Formula, Space group, Case, Theory, Remark, Result
(101̄0)-oriented InIrHf surface, #189, 15.5 Å film, r2SCAN, -, surface energy γ 1.91 J m⁻²
(010)-oriented VTiZr₃N₅ surface, #44, 8.9 Å film, MACE-MPA-0 (machine-learned potential), not the ground state, surface energy γ 1.31 J m⁻²
OsSbTe, P21/c, -, HSE06, -, Te–neighbour distance averaged over the 4 closest atoms 2.666 Å
beta-As2Te3, R-3m, "sheet, 3 layers", HSE06+D3, doubtful: two programs disagree under rVV10, thickness excluding van der Waals radii 26.55 Å; mean interlayer distance 9.865 Å
scheelite-type WBaO₄, -, "Gd_W, 1 in 4", r2SCAN, -, substitution energy E_sub 5.91 eV
Ni₂ZrHf₂Si₃, #12, -, LDA, -, electronic DOS in a window of about ±0.4 eV centered on the Fermi energy 0.538 states/eV per atom
ZnSe₂, #225, -, r2SCAN, -, lattice parameter a 6.358 Å; theoretical density 5.771 g/cm³; average nearest-neighbor distance 2.753 Å; Se–neighbour distance averaged over the 4 closest atoms 2.753 Å
CuAuK₄As₂, #12, -, SCAN, doubtful: it includes the strain energy of another functional's geometry, heat of formation -0.56 eV atom⁻¹
GeNb2SiSb2, P-4m2, "neutral Nb-on-Sb antisite, 24-atom cell", r2SCAN, -, electronic DOS in a window of about ±0.4 eV centered on the Fermi energy 0.295 states/eV per atom
BeMn₃Se₄, #215, -, HSE03, not the ground state, highest spin magnetic moment among all atomic sites 4.523 μ_B
NiZr₄P, #124, "Pt_Ni, 25% Pt", r2SCAN, -, electronic DOS in a window of about ±0.4 eV centered on the Fermi energy 0.828 states/eV per atom
CuTi₅Sb₂, #140, "Hf_Ti (6-fold site), 10% Hf", PBEsol, -, electronic DOS in a window of about ±0.4 eV centered on the Fermi energy 1.158 states/eV per atom
Ru₃VNb₄, #65, -, PBEsol, -, calculated energy gap 0.00 eV
CaAu2AgAl2, P-3m1, "(11-20) surface, 8.9 Å film", TM, -, electron work function 4.15 eV
Hg₃Sr, #194, "Na_Sr, 1 in 6", r2SCAN-L, -, electronic DOS in a window of about ±0.4 eV centered on the Fermi energy 0.499 states/eV per atom
HgCd₂S₂Se, #119, "Te_S, 1 in 10", TASK, -, calculated largest spacing between adjacent energy levels near the Fermi level 1.397 eV; calculated HOMO-LUMO energy gap ΔEHL 1.397 eV